We ran r2SCAN+rVV10 and r2SCAN on BiRbSiS₄ in #14 and found that its frequency of the strongest IR mode is 554 1/cm, its band strength A of the most intense IR absorption is 532 km/mol, its sum of IR intensities is 2945 km/mol and its highest infrared-active longitudinal optical mode frequency is 579 1/cm.
When IrAuF₆ in #2 is calculated with r2SCAN and HSE06, the frequency of the strongest IR mode is 554 1/cm, the band strength A of the most intense IR absorption is 625 km/mol, the sum of IR intensities is 1637 km/mol and the highest infrared-active longitudinal optical mode frequency is 654 1/cm.